First-principles data

## silicon, pair made of iron at an interstitial site and hydrogen at an interstitial site, 0 charge state, S = 3/2, symmetry close to Cs
r²SCAN on HSE06 geometries results
total spin population on the Fe atoms: 2.56 electrons
total spin population on the H atoms: 0.02 electrons
total spin population on the Si atoms: 0.41 electrons

## gaseous MoO(Me-amd), name: (N,N'-dimethylacetamidinato)oxomolybdenum
ωB97M-V//ωB97X-D3(BJ) results
remark: not checked against measurements; spin-contaminated
electron affinity (vertical): 0.21 eV

## Ga2S3 monolayer in the α-In2Se3 structural family, biaxial strain: +4%, starting geometry for relaxation: polar, metal coordination: 4 (bottom), 6 (top)
LDA results
remark: not checked against measurements
a-axis lattice constant: 3.697 Å
geometric thickness (between the outermost planes of atomic centers): 5.73 Å
height of the middle anion above the metals' mean: 0.354 Å
out-of-plane dipole moment per unit area P_2D (positive upward): -12.48 pC/m
electrostatic potential difference (top vacuum minus bottom vacuum): -1.410 V
mean in-plane 2D stress (positive if tensile): 5.22 N/m

## Al–H bond cleavage in AlH(N(CH3)3)* to form Al(N(CH3)3)* and H* on Co(0001)
r²SCAN+rVV10//rev-vdW-DF2 results
remark: this method puts whole depositions too far uphill
surface reaction energy ΔE, each adsorbate in its own cell: -0.20 eV

## V–Cu pair (neutral atoms, isolated), positive sign corresponds to δ+ on Cu, lowest electronic state obtained
scalar-relativistic r²SCAN results
net electric dipole at a pair distance of 1.1 Å: -4.62 D
net electric dipole at a pair distance of 1.2 Å: -4.40 D
net electric dipole at a pair distance of 1.3 Å: -4.20 D
net electric dipole at a pair distance of 1.4 Å: -3.94 D
net electric dipole at a pair distance of 1.5 Å: -3.66 D
net electric dipole at a pair distance of 1.6 Å: -3.38 D

## Zn and Ge co-doped wurtzite AlN (8.33% and 8.33% of cation sites, respectively), fully relaxed, single Al40Zn4Ge4N48 SQS, single domain
HSE06 results
remark: not checked against measurements
piezoelectric tensor element e33: 1.39 C m⁻²
piezoelectric tensor element e31: -0.56 C m⁻²
piezoelectric tensor element e15: -0.33 C m⁻²
effective piezoelectric stress coefficient e31,f of a clamped film: -0.96 C m⁻²

## 4H-SiC (space group P63mc), P on Si's site next to a vacancy of Si, 4H polytype, charge 0, spin 3/2, on the hexagonal site of Si and the quasi-cubic site of Si, about Cs symmetry, nucleus: P with 4 C at 1.75 to 1.84 Å, part of the defect, 4.91 Å from the atom with the most spin
HSE06 results
remark: the isotropic part lacks core polarization
³¹P principal hyperfine coupling constant (smallest in magnitude): -13.9 MHz
middle principal phosphorus-31 HFC value by magnitude: -14.1 MHz
³¹P HFC Azz (principal value of largest magnitude): -15.2 MHz

## bond scission of adsorbed Nb(CH3)Cl that gives NbCl* and CH3* on the Si-terminated (10-12) surface of NbSi2
harmonic transition-state theory on rev-vdW-DF2 results
remark: this method missed its lab check on barriers
lg(k_fwd/s⁻¹) at 200 °C: 7.2
lg(k_fwd/s⁻¹) at 300 °C: 8.3
lg(k_fwd/s⁻¹) at 400 °C: 9.0
base-10 logarithm of the per-site reverse rate constant in s⁻¹ at 300 °C and unit coverages: 3.3

## CH3OH on the (10-15) surface of ruthenium
r²SCAN+rVV10//rev-vdW-DF2 results
remark: the same calculation in rev-vdW-DF2 missed its lab check
adsorption energy E_ads (negative = bound): -1.19 eV
energy of formation from CH4(g), H2O(g) and H2(g): 0.08 eV

## a-HfO2 with 6.7 F/nm², reaction Hf(OCH3)2* + 2 F* → Hf vacancy + HfF2(OCH3)2(g) at a top Hf atom (originally bonded to 5 F and 1 O), 1.19 nm^2 surface supercell
HSE06-D3(BJ)//r²SCAN+rVV10 results
remark: not checked against measurements; one patch of a glass that a learned potential made; the surface is metastable, as it has a lower form
energy change on desorption of the etch product: 4.72 eV

## gaseous WH2Cl4, name: tetrachlorodihydridotungsten
ωB97M-V without VV10//ωB97X-D3(BJ) results
remark: not checked against measurements
static isotropic electronic polarizability α_iso: 16.3 Å³

## a-SiO2 slab with 4.1 surface OH per nm², reaction [C8H10O2Si]H* + RuO4 → [C8H10O2Si]ORuO2(OH)* at a full inhibitor layer of trimethoxy(phenyl)silane (bound by SiPh(OMe)3 + H* → SiC8H11O2* + CH4O; 2.1 per nm²), less one molecule per cell,, simulation cell cross-section 1.45 nm²
HSE06-D3(BJ)//r²SCAN+rVV10 results
remark: not checked against measurements; one patch of a glass that a learned potential made; the reference layer relaxed to a lower form; the slab has a lower form
ΔEr for forming the adsorbed products from the non-interacting reactants: -2.37 eV

## MFM capacitor at V = 0 (film: Pca21 Hf0.5Zr0.5O2 (001), both electrodes: Pd (111)), 8 cation planes thick, ordered alloy, fcc Pd strained to fit the film, abrupt single-domain model, polarization counted from cubic fluorite, at the interface that the polarization points toward
r²SCAN+rVV10 results
remark: not checked against measurements; the electrode is strained by up to 5.4%
distance between the film's outermost cation plane and the first electrode plane: 2.40 Å
electrode rumpling (first atomic layer): 0.06 Å
Bader charge summed over the near half of the electrode, per interface area: -2.28 e/nm²
average net charge on the film's outermost oxygen atoms from Bader analysis: -1.22 e
greatest out-of-plane protrusion of the film's O atoms past its interfacial cation layer: 0.25 Å

## reaction Al(acac)Cl2* → Al(acac)Cl* + Cl* on Al-terminated θ-CuAl2(001), acac: acetylacetonate
rev-vdW-DF2 results
Al-Cl bond length in the transition state (breaking bond): 4.25 Å
ν‡ (magnitude of the imaginary frequency, fixed slab): 50 cm⁻¹
change in forward activation energy on including zero-point energy: -0.01 eV

## Si–Si bond breaking by HF attack on SiH2(OH)-Si(SiH3)3 in water (cluster model for Si), explicit solvation by 3 further H2O, 1 mol dm⁻³ etchant, by an associative mechanism
ωB97M-V/C-PCM//B3LYP-D4 results
remark: this method missed its lab check; in ωB97M-V/SMD it lies below a neighboring minimum, so is no barrier from that side; the vibrations don't confirm a saddle
Gibbs free energy of TS2 (Si–Si bond cleavage) relative to the separated reactants at 25 °C: 61.8 kJ mol⁻¹

## gas-phase dissociation TiCp(OH)⁺ → Ti(OH) + Cp⁺
ωB97M-V//ωB97X-D3(BJ) results
remark: not checked against measurements; unsure, as CCSD(T) disagrees; a ground state's spin is unsure
reaction energy for dissociation at 0 K: 6.77 eV

## self-trapped holes (a peroxide at charge +2) in amorphous InGaZnO4 (cooled at 270 K/ps), mean over sites at the top of the valence band, Fermi level at the conduction band minimum, against the perfect film
HSE06 (relaxed in HSE06) results
remark: a learned potential made the glass; not checked against measurements, and a related check on crystals missed
formation energy at charge +2: 3.59 eV
formation energy at charge +1: 1.96 eV

## reaction Ru(cyclo[CCHCHCHCHCH])(chd)* → Ru(chd)* + cyclo[CCHCHCHCHCH]* on Ru/Si-terminated CsCl-type RuSi(110), chd: 1,3-cyclohexadiene
optB88-vdW//rev-vdW-DF2 results
remark: this method puts whole depositions too far uphill
surface reaction energy ΔE, each adsorbate in its own cell: 0.18 eV

## short-circuited TaC(111)/GaN(0001)/TaC(111) capacitor with a wurtzite film and Ta-terminated electrodes, 8 cation planes thick, rock-salt TaC strained to fit the film, single domain, planes counted from the interface that the polarization points away from
r²SCAN+rVV10 results
remark: not checked against measurements; an interface reacted
out-of-plane polar cation–anion displacement in cation layer 7: 0.65 Å
out-of-plane polar cation–anion displacement in cation layer 8: -1.89 Å

## BaSb2 (space group P2_1/m), crystal structure from r2SCAN, cell edges b, a, c in order of increasing length
r²SCAN+SOC + Boltzmann transport with a constant mean free path results
remark: not checked against measurements; without dispersion, so weakly bound layers or chains may lie too far apart; its Fermi surface is small, so slight doping could change this greatly
transverse Lorentz-force magnetoresistance Δρ/ρ (mean over three axes, B × MFP = 100 T nm): 4.7 %
transverse Lorentz-force magnetoresistance Δρ/ρ (mean over three axes, B × MFP = 1000 T nm): 180 %
longitudinal orbital magnetoresistance Δρ/ρ at Bℓ = 100 T nm, averaged over three axes: 1.4 %
longitudinal orbital magnetoresistance Δρ/ρ at Bℓ = 1000 T nm, averaged over three axes: 16 %

## H-terminated Si(001)-(2×1) except at the reaction site, reaction SiH3* + H* → SiH2* + H2(g) (elimination from an adsorbed fragment; the group's H leaves with the other site's H) at the two atoms of one dimer (Ge-SiH3 and Ge-H), periodic surface cell, 2.36 nm²
r²SCAN+rVV10 results
transition-state interatomic distance of the H–H bond made in the reaction: 0.78 Å
d(Si–H) at the TS (bond cleaved): 2.40 Å
d(Ge–H) at the TS (bond cleaved): 2.43 Å
lower bound on the imaginary frequency of the transition state: 263 cm⁻¹

## reaction Rh(cod)(Cp)* + H* → Rh(cod)* + CpH* on Rh(211), cod: 1,5-cyclooctadiene
RPBE//rev-vdW-DF2 results
remark: the saddle is only one stage's, and another may be higher; a lower path, on which other bonds change too, may exist; DFT didn't follow the whole path
Ea relative to separately adsorbed reactants: 0.65 eV

## clean TiN (100) facet, reaction [C2H5S]* + Ru(tmm)(CO)3 → [C2H5S]Ru(tmm)(CO)2* + CO (Ru(tmm)(CO)3 = tricarbonyl(trimethylenemethane)ruthenium) at a full inhibitor layer of ethanethiol (bound by EtSH → C2H5S* + ½ H2; 5.0 per nm²), simulation cell cross-section 1.78 nm²
optB88-vdW//r²SCAN+rVV10 results
remark: not checked against measurements; an unconfirmed saddle; other bonds change too
transition-state energy relative to the separated reactants: 1.52 eV

## the gas-phase ligand exchange MoF6 + SiH2Cl2 → MoHF5 + SiHCl2F
CCSD(T)//ωB97X-D3(BJ) results
remark: not checked against measurements
enthalpy change from reactants to products at 298 K: -35.8 kJ mol⁻¹

## bare α-Al2O3(0001), Cl atom (bonded to Zr, and to Al of the surface; Cl-Zr 2.62 Å, Cl-surface Al 2.27 Å; one of 2 alike) of intact adsorbed ZrCl4, coverage 0.73 per nm²
PBEsol ΔSCF on r²SCAN+rVV10 geometries results
remark: not checked against measurements
ΔBE(Cl 2p3/2) vs. Cl bonded to Zr in ZrCl4(g): -1.42 eV

## CH2 adsorbed on Ir(111) with an F precoverage of 13.6 nm⁻², cell cross-section 1.03 nm^2
optB88-vdW//rev-vdW-DF2 results
remark: the same calculation in rev-vdW-DF2 missed its lab check on clean surfaces
ΔE_form (ref. CH4(g) and H2(g)): 0.55 eV

## reaction of adsorbed Si2H6 with adsorbed Br to form adsorbed SiH3SiH2 and adsorbed HBr on the Si-terminated (10-12) facet of TaSi2
harmonic transition-state theory on r²SCAN+rVV10//rev-vdW-DF2 results
remark: the same calculation in rev-vdW-DF2 missed its lab check on barriers; an adsorbate has partly split
log10 k_fwd (s⁻¹ per site, unit coverages) at 200 °C: -3.0
log10 k_fwd (s⁻¹ per site, unit coverages) at 300 °C: 0.0
log10 k_fwd (s⁻¹ per site, unit coverages) at 400 °C: 2.0

## adatom of S on the S face on free-standing monolayer WSSe (Janus 2H)
r²SCAN+rVV10 results
remark: the carrier is lower when delocalised; such values missed their lab check
E(0/−1) - E_VBM: 2.24 eV
E_CBM - E(0/−1): -0.39 eV
absolute (0/-1) transition level (vacuum level = 0): -3.42 eV

## Al(N(CH3)2)F2 adsorbed on Al-terminated RuAl(100)
rev-vdW-DF2 results
change in zero-point energy upon adsorption: 0.03 eV
q_ads (Bader): -0.46 e
Δφ on adsorption at 1.07 nm² per adsorbate: 0.25 eV
highest harmonic vibrational frequency of the adsorbate: 3014 cm⁻¹

## reaction Mo((CH3)3CN)2(N(CH3)2)2(g) + 3 H2(g) → Mo(s) + 4 HCN(g) + 8 CH4(g)
ωB97M-V with measured sublimation enthalpies results
remark: this method missed its lab check
ΔH_298K for the reaction: -0.30 eV

## gas-phase dissociative electron attachment e⁻ + n-C4F9 → C2F5⁻ + C2F4, parent molecule: nonafluorobutyl radical
r²SCAN-D4//ωB97X-D3(BJ) results
remark: not checked against measurements
thermodynamic energy threshold E_thr at 0 K: -0.05 eV

## free-standing (0001) film of 12 cation layers cut from layered hexagonal (P63/mmc) AlN, bare slab, Miller indices for a 3.3 × 3.3 × 4.1 Å cell
one-shot HSE06 on r²SCAN+rVV10 orbitals and geometries results
remark: not checked against measurements
surface energy per unit area (mean of both faces): 0.89 J/m^2
energy referenced to the bulk hexagonal wurtzite (P63mc) crystal: 313.6 meV per cation
energy of the crystal that it was cut from relative to the bulk wurtzite (P63mc) phase: 227.3 meV per cation